First-principles data

Compound & Case & Functional & Remark & Standard free energy change ΔG° at 25 °C [kJ mol⁻¹] \\
\hline
the aqueous conversion of [Co(C2H7O7P2)(H2O)4]²⁺ (octahedral, singlet, ligand bound by 2 phosphoryl O, protonated at alcohol O and phosphoryl O ×3) to [Co(C2H7O7P2)(H2O)5]²⁺ (octahedral, singlet, ligand bound by 1 phosphoryl O, protonated at alcohol O and phosphoryl O ×3) & balanced by liquid water; ligand, in any protonation state: 1-hydroxyethane-1,1-diphosphonate & LC-ωPBE-D3(BJ)/SMD//B3LYP-D4 with no outer waters & not checked against measurements & 15.3 \\
the aqueous conversion of [Ta(C3H2O4)(C3H3O4)(OH)3]⁻ (distorted octahedral, singlet, ligand bound by 3 carboxyl O, protonated at carboxyl O) to [Ta(C3H2O4)2(OH)2]⁻ (octahedral, singlet, ligand bound by 4 carboxyl O) & balanced by liquid water; ligand, in any protonation state: malonate & r2SCAN-D4/SMD//B3LYP-D4 with no outer waters & not checked against measurements & -13.2 \\
aqueous conversion of [Fe(C4H2O4)(H2O)4]⁺ (octahedral, sextet, ligand bound by 2 carboxyl O) to [Fe(C4H3O4)(OH)(H2O)3]⁺ (octahedral, sextet, ligand bound by 2 carboxyl O, protonated at carboxyl O) & balanced by liquid water; ligand, in any protonation state: maleate & LC-ωPBE-D3(BJ)/SMD//B3LYP-D4 with no outer waters & not checked against measurements & 5.7 \\
aqueous conversion of [Ba(C2H4NO2)(H2O)8]⁺ (capped square antiprismatic, singlet, ligand bound by 1 carboxyl O) to [Ba(C2H4NO2)(H2O)6]⁺ (capped trigonal prismatic, singlet, ligand bound by 1 carboxyl O) & balanced by liquid water; ligand, in any protonation state: glycinate & r2SCAN-D4/SMD//B3LYP-D4 with no outer waters & not checked against measurements & -1.8 \\
aqueous conversion of [Pb(SO4)(OH)(H2O)]⁻ (distorted trigonal pyramidal, singlet, ligand bound by 1 sulfuryl O) to [Pb(SO4)(OH)(H2O)2]⁻ (seesaw, singlet, ligand bound by 1 sulfuryl O) & balanced by liquid water; ligand, in any protonation state: sulfate & PBE0-D3(BJ)/SMD//B3LYP-D4 with no outer waters & not checked against measurements & 14.1 \\
aqueous conversion of [Ce(C2H3O2)3(H2O)4] (distorted tricapped trigonal prismatic, doublet, ligand bound by 5 carboxyl O) to [Ce(C2H3O2)3(H2O)5] (capped square antiprismatic, doublet, ligand bound by 4 carboxyl O) & balanced by liquid water; ligand, in any protonation state: acetate & LC-ωPBE-D3(BJ)/SMD//B3LYP-D4 with no outer waters & not checked against measurements & 13.5 \\